Simulation summary

rhombohedral NiRuF₆ (R-3) was studied in MACE-MPA-0 (machine-learned potential), where its volume per atom equals 13.0 Å3/atom. monoclinic C₁₄H₈O₂ (P2₁/c) was studied in mBEEF, where its m_h* (harmonic average over directions) equals 4.247 m₀. Within GFN1-xTB (tight binding), trigonal GeSiC (P-3m1) (-3.6% biaxial strain in the (0001) plane) is found to have a DOS near E_F (about ±0.2 eV) of 0.257 states/eV per atom, a strain-induced change in total energy of 42.31 meV/atom and an average in-plane stress (tensile positive) of -9.335 GPa. Within DFT (PBEsol), Ba4RhAg3 (R-3m) is found to have a ΔE_f of -0.16 eV per atom.